Calculated properties

tetragonal CuVAl (I4mm); MACE-MPA-0 (machine-learned potential) (remark: without LO-TO splitting); maximum zone-center phonon frequency (no LO-TO splitting) 316 1/cm
trigonal Ge6O (P-31m); GGA-PBEsol (remark: without LO-TO splitting); maximum zone-center phonon frequency (no LO-TO splitting) 172 1/cm